Relaxed structures from a DFT study of a Si vacancy near the interface of SiO2 on Si0.75Ge0.25(110) strained to Si

They can include metastable forms and reference structures, such as a clean host or a free molecule. Learned potentials proposed many of the starting structures, and made any amorphous part.

A periodic cell (Ge48H12O146Si255, charge -1, net moment 1 μB), relaxed in HSE06:
461
Lattice="10.8886 11.5491 0 -10.8886 11.5491 0 -0.1192 0.8476 31.2664" pbc="T T T"
Si 1.492 4.071 0.559
Si -2.917 6.083 0.64
Si -9.382 11.861 0.629
Si 1.495 11.865 0.644
Si 1.515 15.644 0.567
Si 2.848 6.02 0.676
Si 1.464 7.894 0.656
Si -8.149 9.876 0.725
Si 2.726 9.876 0.721
Si -2.955 13.723 0.686
Si 7.936 13.712 0.657
Si -2.923 17.631 0.658
Si 2.866 17.586 0.692
Si 1.47 19.451 0.662
Si 6.71 8.04 0.849
Si -2.822 9.943 0.821
Si 8.072 9.943 0.803
Si -7.993 13.749 0.817
Si 2.897 13.747 0.797
Si -4.175 8.036 0.852
Si -4.251 11.777 0.909
Si 6.628 11.771 0.863
Si -4.206 15.692 0.865
Si 6.691 15.688 0.85
Si 0.005 0.302 2.503
Si -1.39 2.201 2.469
Si 0.011 4.122 2.464
Si -1.393 6.027 2.473
Si 0.005 11.853 2.52
Si -1.379 13.758 2.479
Si 0.025 15.677 2.469
Si -1.386 17.577 2.473
Ge 0.021 7.95 2.579
Si -1.342 9.924 2.623
Ge 0.021 19.505 2.576
Si -1.348 21.476 2.614
Si 4.015 6.048 2.709
Si -6.893 9.904 2.711
Si 3.987 9.905 2.704
Si 4.034 17.598 2.722
Ge -5.487 7.995 2.806
Ge 5.389 7.994 2.794
Si -5.543 11.797 2.82
Si 5.347 11.795 2.791
Si -6.84 13.728 2.817
Si 4.055 13.73 2.8
Ge -5.496 15.678 2.823
Ge 5.41 15.676 2.823
Si 1.283 4.165 4.489
Si -2.681 6.047 4.5
Si -9.651 11.819 4.536
Si 1.242 11.822 4.549
Si -2.721 13.749 4.47
Si 8.163 13.743 4.468
Si 1.295 15.717 4.494
Si -2.68 17.599 4.491
Si 2.665 6.051 4.599
Si 1.302 7.947 4.618
Ge -8.239 9.906 4.646
Ge -2.693 9.908 4.607
Ge 2.647 9.905 4.645
Ge 8.189 9.907 4.595
Si -4.091 11.843 4.632
Si 6.788 11.84 4.617
Si 2.677 17.602 4.609
Si 1.307 19.496 4.612
Si -4.053 7.948 4.68
Si 6.829 7.947 4.661
Ge -8.284 13.751 4.657
Ge 2.617 13.752 4.654
Si -4.022 15.686 4.65
Si 6.867 15.682 4.667
Si -0.033 0.244 6.499
Ge -1.419 2.169 6.477
Ge -0.018 4.153 6.491
Si 4.088 6.049 6.484
Si -1.385 6.094 6.467
Si -0.029 11.798 6.514
Ge -1.41 13.724 6.475
Si -5.412 15.701 6.53
Ge -0.01 15.708 6.495
Si -1.382 17.646 6.454
Si 4.094 17.598 6.504
Si -0.017 19.535 6.544
Si -5.444 7.978 6.574
Si -0.021 7.985 6.554
Si 5.44 7.977 6.551
Si -6.791 9.906 6.563
Si -1.366 9.895 6.585
Si 4.092 9.903 6.562
Si -5.418 11.813 6.565
Si 5.467 11.81 6.559
Ge -6.801 13.762 6.585
Ge 4.087 13.761 6.594
Si 5.48 15.7 6.558
Si -1.37 21.441 6.57
Ge -2.756 6.071 8.424
Ge 2.721 6.059 8.445
Si -4.099 15.661 8.447
Ge -2.756 17.625 8.403
Si 1.346 4.111 8.468
Si -4.128 8.016 8.525
Si 1.347 8.007 8.472
Si 6.752 8.019 8.494
Si -8.134 9.882 8.493
Si -2.732 9.907 8.5
Si 2.75 9.881 8.496
Si 8.153 9.905 8.48
Ge -9.531 11.823 8.453
Si -4.08 11.824 8.485
Ge 1.359 11.822 8.471
Si 6.799 11.821 8.485
Si -2.75 13.747 8.456
Si 8.131 13.743 8.463
Si -8.174 13.773 8.519
Si 2.714 13.778 8.534
Si 1.351 15.665 8.476
Si 6.785 15.657 8.491
Ge 2.732 17.611 8.472
Si 1.353 19.558 8.462
Si -1.389 2.194 10.381
Si -0.004 4.091 10.391
Ge -1.328 6.074 10.395
Si 4.087 6.103 10.385
Si 0.031 8.036 10.429
Si 5.435 8.003 10.436
Si -1.362 9.91 10.414
Si -10.912 11.827 10.414
Ge -5.455 11.815 10.44
Si -0.017 11.827 10.438
Ge 5.417 11.823 10.442
Si -1.373 13.742 10.368
Si -6.854 13.755 10.44
Si 0.004 15.646 10.397
Ge -5.466 15.688 10.386
Ge -1.325 17.628 10.37
Si 4.095 17.646 10.428
Si 0.035 19.586 10.408
Si -1.365 21.462 10.389
Si -5.441 7.997 10.479
Si -6.834 9.871 10.457
Si 4.037 9.877 10.465
Si 4.022 13.758 10.467
Ge 5.43 15.682 10.456
Si 1.338 4.116 12.317
Ge 2.678 6.089 12.296
Si -9.527 11.815 12.326
Si -2.736 13.748 12.277
Si 8.149 13.75 12.312
Si -4.066 15.654 12.292
Si 1.333 15.66 12.34
Ge -2.737 17.632 12.344
Ge 2.69 17.627 12.345
Ge -2.732 6.065 12.386
Si -4.127 7.999 12.437
Si 1.328 8.044 12.397
Si 6.742 8.014 12.379
Si -8.161 9.913 12.397
Ge -2.676 9.885 12.415
Si 2.721 9.929 12.425
Ge 8.173 9.908 12.356
Si -4.071 11.829 12.394
Si 1.344 11.827 12.374
Si 6.787 11.848 12.399
Si -8.198 13.746 12.352
Si 2.691 13.75 12.395
Si 6.802 15.651 12.405
Si 1.329 19.589 12.378
Si -5.444 15.656 14.148
Ge -1.336 2.233 14.234
Ge 4.153 6.111 14.209
Si -6.808 13.745 14.237
Ge -1.4 13.817 14.24
Si 0.036 4.173 14.264
Si -1.317 6.086 14.299
Si -5.459 11.841 14.285
Si 5.438 11.85 14.33
Si 4.062 13.735 14.31
Si 5.443 15.631 14.318
Si 0.013 15.728 14.273
Si -1.338 17.644 14.268
Ge 4.108 17.618 14.333
Si -0.01 19.556 14.309
Ge 0.022 23.328 14.304
Si 0.09 7.943 14.406
Si -5.447 8.038 14.395
Si 5.504 8.069 14.365
Si -1.328 9.84 14.414
Si -6.836 9.931 14.369
Si 4.063 9.931 14.382
Ge -0.004 11.827 14.368
Si -1.406 21.424 14.352
Si 1.522 4.099 16.083
Si -4.204 15.824 16.092
Ge -2.854 17.773 16.091
Ge -2.749 6.076 16.206
Si 8.025 9.837 16.191
Si 6.819 11.83 16.237
Si -4.129 11.865 16.213
Si -8.113 13.689 16.177
Ge -2.805 13.859 16.218
Si 1.422 15.641 16.161
Si 6.792 15.664 16.228
Si 3.044 5.843 16.282
Si -8.165 9.931 16.348
Si -2.796 9.936 16.256
Si -9.527 11.836 16.282
Si 2.776 13.724 16.272
Ge 8.262 13.771 16.274
Si 2.718 17.574 16.261
Ge 1.321 19.524 16.326
Ge 1.514 7.853 16.426
Si -4.17 8.036 16.389
Si 2.707 9.942 16.36
Si 1.321 11.87 16.367
Si 6.5 8.06 16.487
Si -6.023 16.258 17.521
Si -1.442 17.549 17.969
Si 0.361 4.257 18.071
Si -1.269 5.956 18.053
Si -6.73 13.999 18.051
Si 0.102 15.784 18.057
Si -1.486 21.531 18.072
Si -1.108 2.387 18.173
Si -0.146 7.998 18.226
Si -1.466 9.993 18.167
Si 5.485 11.792 18.169
Si -5.43 11.97 18.166
Si 4.172 13.755 18.185
Si -1.404 13.982 18.157
Si 5.485 15.699 18.176
Si 4.046 17.569 18.188
Si -0.23 19.543 18.189
Si -0.025 23.37 18.208
Si -5.611 8.017 18.349
Si -6.871 10.098 18.347
Si -0.145 11.923 18.271
Si 3.891 10.12 18.385
H -7.621 13.986 19.248
O -2.565 14.45 19.258
O -2.409 17.175 19.267
O -2.155 2.786 19.385
O 1.365 4.49 19.385
O -2.187 5.519 19.357
H 3.274 13.762 19.377
O 1.001 15.908 19.45
O -2.377 10.1 19.549
O 8.574 10.091 19.497
O 6.425 11.651 19.512
O -4.442 11.783 19.478
O 6.46 15.685 19.511
O 3.126 17.48 19.549
O -10.043 11.582 19.588
Si -5.601 17.079 19.635
O -7.739 10.354 19.738
O 3.002 10.62 19.698
O 0.66 11.765 19.701
O -4.812 7.724 19.785
Si -2.865 4.151 19.896
O 5.775 7.034 20.046
Si -2.913 15.837 20.022
O 3.786 5.369 20.212
O -4.507 16.02 20.262
Si 7.376 10.685 20.381
Si -3.477 10.897 20.419
Si 1.893 16.881 20.391
Si 2.216 5.262 20.533
Si 0.523 7.908 20.453
Si -9.119 10.662 20.543
Si 0.283 19.483 20.464
Si 1.651 10.822 20.569
O 1.617 6.739 20.753
O 1.061 9.364 20.911
O 1.117 20.792 20.93
O 6.599 9.4 20.995
O 1.019 18.113 20.953
H -1.023 19.529 21.148
H -0.673 7.626 21.268
Si 5.97 7.96 21.349
Si -4.785 8.239 21.309
O -4.269 9.772 21.276
O -2.106 15.726 21.406
O -2.652 4.148 21.471
O 7.958 11.652 21.542
O -2.818 11.932 21.474
O 2.441 16.047 21.654
O 2.184 4.428 21.922
O -8.976 11.444 21.943
O -6.256 8.246 22
O 1.819 11.53 22
O 4.543 8.234 22.074
O -3.895 7.269 22.279
O -4.031 18.691 22.449
O 4.903 15.516 22.534
O 3.046 13.66 22.631
O -6.094 15.521 22.606
O -7.865 13.603 22.687
Si 3.309 15.249 22.725
Si -2.217 4.58 22.936
O 6.557 13.532 22.91
O -4.349 13.578 22.938
Si -7.671 15.191 22.865
Si -2.067 16.216 22.923
O -1.745 6.137 23.027
Si 7.594 12.3 22.969
Si -3.212 12.434 22.957
O -1.708 17.799 23.045
Si -8.897 12.47 23.181
Si 2.019 12.56 23.213
O -1.002 3.666 23.446
Si -2.802 7.281 23.49
Si 6.035 14.921 23.54
Si -4.849 14.999 23.514
O 0.6 1.615 23.627
Si -6.431 8.355 23.604
O -3.553 15.967 23.553
Si -2.857 18.818 23.56
Si 4.364 8.335 23.672
O -2.465 8.869 23.678
O 8.933 12.762 23.724
O -1.903 12.957 23.714
O 0.672 13.293 23.725
O -0.908 15.39 23.663
O -2.592 20.42 23.703
O -3.827 11.198 23.764
O 6.86 11.153 23.812
O 7.306 15.891 23.792
O -7.682 9.277 23.984
O 3.109 9.262 24.037
Si -0.784 2.227 24.153
O -5.062 8.965 24.233
Si -0.715 13.895 24.247
O 4.139 18.432 24.217
O 4.058 6.853 24.269
O 5.719 8.922 24.345
O 2.917 15.646 24.257
O 2.911 3.986 24.421
Si -3.649 9.745 24.398
Si 7.121 9.717 24.461
O -8.325 11.726 24.502
O 2.635 11.779 24.495
H 0.408 20.586 24.77
H 0.314 9.239 24.906
O 0.733 10.097 24.946
O 0.763 21.467 24.878
O -3.076 6.845 25.05
Si -8.54 10.202 24.994
Si 2.336 10.279 25.028
O 5.296 14.755 24.983
O -5.466 14.896 25.023
O -3.077 18.361 25.114
Si 3.885 15.342 25.529
Si -6.909 15.338 25.627
Si 3.635 18.238 25.747
O -0.87 2.474 25.761
Si 3.595 6.674 25.812
O 1.991 6.884 25.929
O -0.83 14.022 25.863
O 2.03 18.486 25.876
O -3.303 9.965 25.959
O 7.538 9.961 25.999
O -0.611 7.123 26.133
O -0.586 18.651 26.134
O -1.845 4.859 26.331
Si -2.095 6.455 26.283
O 4.049 16.77 26.283
Si -2.07 17.995 26.329
O 4.057 5.228 26.371
O -1.845 16.399 26.392
O -8.02 9.982 26.517
O 2.866 10.046 26.547
H -4.271 12.277 26.48
H 6.582 12.279 26.532
O 3.233 14.251 26.509
O -6.494 7.827 26.592
O 4.333 7.845 26.627
O -7.444 14.19 26.613
Si -1.455 3.411 26.941
Si 0.818 18.559 26.943
Si 0.773 7.016 26.974
Si -4.134 10.914 26.991
Si 6.732 10.917 27.042
Si -1.451 14.963 27.018
O -5.578 10.263 27.207
Si -6.806 9.251 27.292
Si 4.048 9.271 27.332
O 5.299 10.257 27.292
O -2.759 7.025 27.637
O -2.782 14.335 27.695
O 8.113 14.343 27.653
O -2.719 18.58 27.682
O -9.465 12.851 27.792
O 1.392 12.851 27.816
O 0.97 8.319 27.892
Si 2.658 13.837 27.947
O 0.89 17.29 27.907
O 0.994 19.833 27.903
O 0.808 5.784 27.986
Si -8.191 13.822 27.981
O -0.397 3.552 28.161
O -0.416 15.128 28.253
O -3.402 10.924 28.429
O 7.504 10.932 28.458
O -1.009 12.046 28.573
O 9.907 12.039 28.559
O 2.18 3.643 28.678
O -1.222 9.452 28.741
O 2.178 15.173 28.727
O -1.197 20.997 28.731
Si 0.776 4.429 28.832
O 3.77 13.059 28.829
Si 0.798 16.001 28.848
O -7.024 8.862 28.851
O 3.82 8.861 28.885
O -7.163 13.026 28.944
O -3.479 4.956 28.955
Si -3.453 6.552 29.009
Si -10.306 12.118 28.958
Si 0.551 12.127 28.984
Si -3.455 14.912 29.047
Si 7.461 14.91 29.022
O -3.525 16.506 28.957
Si -3.462 18.102 29.025
O -4.962 7.133 29.1
Si 0.339 9.193 29.076
O 1.108 10.615 29.148
Si -1.963 10.844 29.104
Si 8.956 10.841 29.104
O -4.975 14.399 29.13
O 5.935 14.422 29.116
O -4.965 18.705 29.094
Si 0.364 20.732 29.066
O 1.137 22.154 29.117
Si -6.116 7.978 29.863
Si 4.759 7.977 29.87
Si 4.802 13.63 29.932
Si -6.091 13.627 29.986
O -2.566 6.995 30.302
O 8.317 14.463 30.333
O -2.575 18.527 30.322
O 0.536 4.769 30.394
O -10.178 12.868 30.389
O 0.678 12.876 30.414
O -2.594 14.479 30.358
O 0.568 16.41 30.393
O 0.472 8.52 30.534
O 0.491 20.077 30.533
O 3.792 6.955 30.672
O -2.064 10.941 30.705
O 8.865 10.932 30.707
O 3.79 18.527 30.672
O 5.517 12.471 30.797
O -5.368 8.993 30.869
O 5.507 8.991 30.875
H -7.32 10.741 30.856
H 3.555 10.754 30.852
O -5.369 12.476 30.851
O 3.981 14.6 30.926
O -6.892 14.63 30.964
H -5.281 16.574 31
H 5.594 16.571 31.003

A periodic cell (Ge48H12O146Si255, charge -2), relaxed in HSE06:
461
Lattice="10.8886 11.5491 0 -10.8886 11.5491 0 -0.1192 0.8476 31.2664" pbc="T T T"
Si 1.485 4.074 0.551
Si -2.92 6.083 0.638
Si 1.462 7.894 0.649
Si -9.382 11.862 0.633
Si 1.494 11.865 0.644
Si 1.514 15.644 0.57
Si 2.846 6.02 0.678
Si -8.149 9.877 0.729
Si 2.725 9.876 0.72
Si -2.957 13.725 0.696
Si 7.934 13.711 0.661
Si -2.922 17.634 0.664
Si 2.862 17.587 0.697
Si 1.469 19.453 0.664
Si -4.178 8.036 0.85
Si -2.826 9.945 0.82
Si 8.072 9.944 0.804
Si 2.897 13.747 0.799
Si -8 13.753 0.822
Si 6.71 8.042 0.854
Si -4.256 11.779 0.911
Si 6.625 11.77 0.865
Si -4.207 15.695 0.87
Si 6.689 15.687 0.851
Si 0.005 0.302 2.505
Si -1.391 2.2 2.471
Si 0.009 4.123 2.461
Si -1.396 6.027 2.471
Si 0.004 11.852 2.521
Si -1.379 13.757 2.484
Si 0.025 15.676 2.471
Si -1.386 17.577 2.477
Ge 0.02 7.95 2.574
Si -1.345 9.924 2.622
Ge 0.021 19.506 2.578
Si -1.349 21.477 2.616
Si 4.012 6.049 2.712
Si -6.893 9.903 2.714
Si 3.985 9.905 2.704
Si 4.033 17.598 2.724
Ge -5.487 7.995 2.807
Ge 5.388 7.995 2.797
Si -5.546 11.799 2.822
Si 5.346 11.793 2.793
Si -6.843 13.73 2.819
Si 4.054 13.729 2.801
Ge -5.497 15.68 2.827
Ge 5.409 15.675 2.824
Si 1.281 4.165 4.487
Si -2.681 6.046 4.501
Si -9.651 11.819 4.538
Si -2.721 13.749 4.474
Si 8.163 13.742 4.471
Si 1.295 15.715 4.496
Si -2.679 17.599 4.494
Si 2.664 6.051 4.602
Si 1.299 7.947 4.616
Ge -8.238 9.905 4.65
Ge -2.693 9.907 4.608
Ge 2.647 9.904 4.645
Ge 8.189 9.906 4.597
Si -4.091 11.842 4.633
Si 1.241 11.821 4.551
Si 6.788 11.839 4.619
Si 2.677 17.601 4.612
Si 1.308 19.495 4.615
Si -4.053 7.948 4.681
Si 6.829 7.946 4.663
Ge -8.284 13.752 4.661
Ge 2.617 13.751 4.656
Si -4.023 15.686 4.653
Si 6.866 15.681 4.669
Si -0.032 0.243 6.502
Ge -1.419 2.168 6.48
Ge -0.018 4.152 6.492
Si 4.087 6.048 6.487
Si -1.385 6.093 6.468
Si -0.027 11.796 6.518
Ge -1.41 13.722 6.48
Si -5.411 15.701 6.533
Ge -0.009 15.707 6.498
Si -1.382 17.645 6.457
Si 4.095 17.597 6.507
Si -0.016 19.533 6.546
Si -5.442 7.976 6.576
Si -0.021 7.984 6.554
Si 5.44 7.975 6.552
Si -6.79 9.904 6.566
Si -1.366 9.894 6.587
Si 4.092 9.901 6.562
Si -5.417 11.812 6.567
Si 5.468 11.808 6.561
Ge -6.801 13.762 6.587
Ge 4.087 13.759 6.598
Si 5.481 15.697 6.56
Si -1.369 21.44 6.572
Ge -2.754 6.068 8.427
Ge 2.723 6.058 8.45
Ge -2.755 17.624 8.406
Si 1.347 4.111 8.469
Si -4.126 8.014 8.527
Si 1.347 8.006 8.472
Si 6.752 8.017 8.496
Si -8.133 9.88 8.496
Si -2.73 9.905 8.502
Si 2.753 9.879 8.498
Si 8.155 9.903 8.482
Ge -9.53 11.821 8.455
Si -4.079 11.822 8.487
Ge 1.361 11.819 8.478
Si 6.8 11.818 8.487
Si -2.749 13.746 8.46
Si 8.132 13.74 8.467
Si -8.173 13.772 8.522
Si 2.716 13.775 8.539
Si -4.098 15.659 8.451
Si 1.353 15.662 8.479
Si 6.786 15.655 8.493
Ge 2.734 17.608 8.475
Si 1.355 19.555 8.464
Si -1.387 2.192 10.385
Si -0.001 4.089 10.393
Ge -1.326 6.073 10.399
Si 4.088 6.101 10.392
Si 0.034 8.034 10.431
Si 5.436 8.002 10.438
Si -1.359 9.907 10.416
Si -10.91 11.824 10.416
Ge -5.453 11.814 10.443
Si -0.012 11.823 10.449
Ge 5.42 11.818 10.445
Si -1.37 13.737 10.372
Si -6.852 13.754 10.442
Si 0.006 15.643 10.4
Ge -5.463 15.687 10.39
Ge -1.323 17.624 10.374
Si 4.098 17.642 10.431
Si 0.037 19.583 10.41
Si -1.364 21.459 10.392
Si -5.438 7.994 10.481
Si -6.831 9.868 10.459
Si 4.036 9.874 10.469
Si 4.025 13.753 10.471
Ge 5.433 15.677 10.46
Si 1.339 4.115 12.32
Ge 2.68 6.089 12.303
Si -9.524 11.813 12.328
Si -2.73 13.745 12.282
Si 8.154 13.746 12.317
Si -4.061 15.651 12.295
Si 1.34 15.651 12.34
Ge -2.736 17.632 12.346
Ge 2.692 17.621 12.349
Ge -2.727 6.061 12.393
Si -4.121 7.996 12.438
Si 1.329 8.045 12.399
Si 6.741 8.014 12.383
Si -8.159 9.909 12.398
Ge -2.67 9.884 12.419
Si 2.731 9.922 12.435
Ge 8.174 9.906 12.359
Si -4.066 11.826 12.394
Si 1.348 11.818 12.388
Si 6.789 11.846 12.403
Si -8.196 13.744 12.352
Si 2.697 13.74 12.401
Si 6.806 15.647 12.408
Si 1.333 19.584 12.379
Si -5.443 15.658 14.147
Ge -1.339 2.229 14.246
Ge 4.158 6.115 14.216
Si -6.803 13.743 14.236
Ge -1.387 13.802 14.243
Si 0.037 4.169 14.268
Si -1.306 6.089 14.303
Si -5.456 11.837 14.285
Si 5.441 11.834 14.331
Si 4.066 13.721 14.317
Si 5.447 15.618 14.32
Si 0.02 15.718 14.272
Si -1.328 17.634 14.263
Ge 4.115 17.608 14.334
Si -0.009 19.552 14.308
Ge 0.021 23.324 14.302
Si 0.107 7.944 14.416
Si -5.444 8.031 14.394
Si 5.502 8.079 14.366
Si -1.318 9.835 14.413
Si -6.831 9.926 14.368
Si 4.047 9.931 14.407
Ge 0.016 11.816 14.398
Si -1.408 21.421 14.357
Si 1.536 4.112 16.078
Si -4.198 15.821 16.087
Ge -2.848 17.771 16.077
Ge -2.743 6.066 16.206
Si 8.015 9.838 16.188
Si -4.122 11.858 16.211
Si -8.111 13.693 16.172
Ge -2.803 13.856 16.215
Si 1.435 15.63 16.156
Si 6.798 15.65 16.23
Si 3.047 5.868 16.294
Si -8.164 9.929 16.346
Si -2.791 9.926 16.252
Si -9.522 11.837 16.278
Si 6.774 11.81 16.268
Si 2.785 13.713 16.284
Ge 8.245 13.739 16.282
Si 2.723 17.566 16.261
Ge 1.327 19.518 16.321
Ge 1.564 7.92 16.422
Si -4.164 8.027 16.386
Si 1.358 11.839 16.392
Si 6.504 8.046 16.486
Si 2.832 9.981 16.474
Si -6.02 16.265 17.513
Si -1.253 5.965 18.05
Si -6.723 14.001 18.043
Si 0.104 15.777 18.044
Si -1.439 17.541 17.956
Si 0.369 4.26 18.062
Si -1.397 13.971 18.148
Si -1.487 21.53 18.062
Si -1.101 2.387 18.163
Si -0.118 8.006 18.212
Si -1.457 9.987 18.161
Si 5.384 11.641 18.172
Si -5.429 11.966 18.16
Si 4.187 13.689 18.192
Si 5.483 15.651 18.173
Si 4.058 17.539 18.183
Si -0.231 19.54 18.178
Si -0.023 23.369 18.2
Si -5.612 7.999 18.342
Si -6.867 10.089 18.343
Si -0.142 11.919 18.275
Si 3.916 9.845 18.627
H -7.614 13.983 19.24
O -2.549 14.437 19.262
O -2.405 17.162 19.255
O -2.132 2.792 19.389
O 1.378 4.496 19.374
O -2.176 5.524 19.352
H 3.265 13.778 19.364
O 0.995 15.906 19.444
O -2.381 10.093 19.539
O 8.593 10.089 19.497
O 6.423 11.623 19.477
O -4.444 11.782 19.477
O 6.472 15.678 19.502
O 3.136 17.46 19.546
O -10.038 11.579 19.581
Si -5.589 17.074 19.631
O -7.735 10.347 19.737
O 0.579 11.77 19.749
O -4.811 7.72 19.782
O 2.971 10.738 19.758
Si -2.855 4.154 19.886
Si -2.909 15.826 20.014
O 5.823 7.007 20.057
O 3.799 5.373 20.216
O -4.504 15.995 20.249
Si 0.534 7.916 20.442
Si 7.375 10.684 20.358
Si -3.475 10.894 20.409
Si 1.894 16.872 20.38
Si 2.225 5.27 20.523
Si -9.118 10.657 20.535
Si 0.287 19.477 20.451
Si 1.617 10.849 20.594
O 1.619 6.74 20.759
O 1.047 9.371 20.933
O 1.031 18.111 20.944
O 1.116 20.788 20.925
O 6.644 9.391 21.015
H -1.017 19.517 21.138
H -0.669 7.62 21.247
Si 5.989 7.96 21.34
Si -4.783 8.239 21.302
O -4.268 9.772 21.273
O -2.106 15.731 21.405
O -2.65 4.156 21.464
O 7.954 11.665 21.518
O -2.814 11.925 21.47
O 2.431 16.037 21.651
O 2.187 4.425 21.909
O -8.979 11.438 21.94
O -6.255 8.246 21.996
O 4.564 8.235 22.07
O 1.706 11.527 22.06
O -3.895 7.273 22.279
O 4.896 15.507 22.527
O -4.025 18.692 22.46
O 3.035 13.647 22.63
O -6.093 15.513 22.598
O -7.867 13.599 22.681
Si 3.302 15.237 22.716
Si -2.219 4.583 22.929
Si 7.595 12.299 22.947
Si -3.204 12.432 22.95
O 6.555 13.53 22.905
O -4.335 13.581 22.935
Si -7.671 15.188 22.853
Si -2.072 16.223 22.919
O -1.745 6.138 23.031
O -1.702 17.801 23.053
Si -8.9 12.467 23.174
Si 2.001 12.568 23.236
O -1.005 3.668 23.444
Si -2.802 7.283 23.488
Si 6.033 14.919 23.53
Si -4.848 14.999 23.507
O 0.599 1.615 23.625
Si -6.431 8.355 23.597
O -3.558 15.975 23.551
Si -2.851 18.823 23.564
Si 4.39 8.339 23.665
O -2.463 8.874 23.675
O 8.932 12.762 23.709
O -1.888 12.944 23.707
O -0.923 15.395 23.673
O -2.569 20.422 23.711
O -3.823 11.201 23.764
O 6.869 11.15 23.797
O 0.681 13.323 23.784
O 7.301 15.893 23.782
O -7.684 9.274 23.979
O 3.152 9.291 24.027
Si -0.788 2.227 24.145
O -5.065 8.97 24.232
O 4.14 18.433 24.214
O 4.065 6.863 24.266
H 0.338 9.66 24.258
Si -0.727 13.905 24.261
O 2.916 15.639 24.251
O 2.912 3.984 24.41
O 5.743 8.915 24.355
Si -3.651 9.747 24.395
Si 7.138 9.722 24.456
O -8.329 11.724 24.498
O 2.624 11.777 24.509
H 0.418 20.582 24.705
O 0.764 21.455 24.885
O -3.09 6.849 25.045
Si -8.54 10.2 24.989
Si 2.359 10.268 25.038
O 5.296 14.755 24.978
O -5.466 14.892 25.016
O 0.78 9.915 25.067
O -3.075 18.364 25.119
Si 3.885 15.339 25.521
Si -6.909 15.338 25.615
Si 3.635 18.238 25.742
O -0.878 2.471 25.755
Si 3.59 6.674 25.802
O 1.988 6.875 25.912
O -0.86 14.023 25.874
O 2.03 18.486 25.875
O -3.308 9.967 25.957
O 7.554 9.982 25.994
O -0.628 7.095 26.134
O -0.586 18.65 26.138
O -1.886 4.846 26.321
Si -2.112 6.448 26.278
O 4.047 16.768 26.276
Si -2.072 18.001 26.333
O 4.06 5.228 26.359
O -1.855 16.405 26.406
O -8.017 9.983 26.512
H -4.279 12.276 26.481
H 6.553 12.278 26.533
O 3.235 14.252 26.508
O -6.494 7.824 26.591
O 4.321 7.841 26.632
O 2.885 10.066 26.56
O -7.443 14.193 26.605
Si -1.463 3.41 26.934
Si 0.766 7.033 26.947
Si 0.819 18.562 26.942
Si -4.137 10.913 26.99
Si 6.735 10.919 27.041
Si -1.464 14.968 27.031
O -5.578 10.259 27.214
Si -6.807 9.248 27.291
Si 4.052 9.267 27.34
O 5.32 10.229 27.307
O -2.779 7.019 27.632
O -2.792 14.339 27.709
O 8.118 14.33 27.661
O -2.718 18.59 27.687
O -9.463 12.858 27.791
O 1.39 12.854 27.815
O 0.97 8.327 27.878
Si 2.658 13.838 27.944
O 0.891 17.292 27.908
O 0.996 19.834 27.904
O 0.818 5.805 27.978
Si -8.191 13.832 27.975
O -0.396 3.571 28.145
O -0.42 15.132 28.258
O -3.402 10.927 28.427
O 7.512 10.949 28.454
O -1.01 12.048 28.573
O 9.914 12.046 28.563
O 2.179 3.654 28.667
O -1.224 9.453 28.743
O 2.176 15.174 28.725
O -1.194 21.005 28.73
Si 0.778 4.449 28.815
O -7.029 8.857 28.849
O 3.769 13.06 28.829
Si 0.797 16.004 28.848
O 3.817 8.86 28.893
O -7.163 13.037 28.941
O -3.479 4.949 28.96
Si -3.46 6.546 29.008
Si -10.299 12.123 28.959
Si 0.551 12.128 28.983
Si 7.464 14.903 29.025
O -3.518 16.515 28.967
Si -3.459 18.111 29.03
O -4.971 7.122 29.104
Si 0.341 9.193 29.064
O 1.107 10.617 29.145
Si -1.963 10.845 29.103
Si 8.96 10.849 29.104
O -4.981 14.417 29.142
O 5.937 14.417 29.119
Si -3.46 14.921 29.06
O -4.964 18.709 29.098
Si 0.367 20.737 29.065
O 1.143 22.158 29.113
Si -6.121 7.974 29.863
Si 4.759 7.977 29.875
Si 4.801 13.628 29.932
Si -6.097 13.636 29.99
O -2.572 6.994 30.299
O 8.319 14.458 30.338
O -2.573 18.538 30.327
O 0.537 4.777 30.383
O -10.171 12.869 30.39
O 0.678 12.877 30.413
O -2.597 14.483 30.367
O 0.569 16.413 30.394
O 0.477 8.519 30.524
O 0.493 20.083 30.532
O 3.796 6.952 30.679
O -2.068 10.946 30.704
O 8.865 10.934 30.708
O 3.783 18.526 30.674
O 5.513 12.469 30.8
O -5.371 8.991 30.866
O 5.507 8.993 30.879
H -7.322 10.743 30.858
H 3.553 10.757 30.85
O -5.373 12.483 30.851
O 3.979 14.6 30.925
O -6.901 14.636 30.967
H -5.279 16.575 31.003
H 5.592 16.568 31.004
